First-principles data

At the SCAN level, Cs<sub>2</sub>SrSn<sub>2</sub>Se<sub>3</sub>S (Cm, No. 8) (remark: doubtful: it includes the strain energy of another functional's geometry) shows an alloy formation enthalpy from the C2/m parent compounds Cs<sub>2</sub>SrSn<sub>2</sub>Se<sub>4</sub> and Cs<sub>2</sub>SrSn<sub>2</sub>S<sub>4</sub> of 4.894 meV/atom.